First-principles data

Task: estimate the r2SCAN result for P_Al substitutional defect at the coincidence-site interface of Al₃Sc(111) and TiN(111), the latter Ti-terminated (one solute atom per 0.87 nm², with TiN strained -3.4% and -3.4% to fit a 1:4 surface-cell match at 0° rotation) (remark: not checked against measurements; an idealized interface, with no sites tried inside the TiN; the conductor would break within itself first).
Answer: ΔEFS of a substitutional solute, bulk Al₃Sc site to Al₃Sc fracture surface (negative if bound) -1.25 eV

Task: estimate the r2SCAN result for Ni in place of an interfacial Sc atom in the Al₃Sc(111)/Ti(0001) coincidence cell (one impurity atom per 0.87 nm², near-coincidence match of 1:4 surface cells, in-plane rotation 0°, misfit accommodated by straining the titanium -1.6% and -1.6%) (remark: not checked against measurements; an idealized interface, with no sites tried inside the Ti; the conductor would break within itself first).
Answer: ΔEFS of a substitutional solute, bulk Al₃Sc site to Al₃Sc fracture surface (negative if bound) -0.48 eV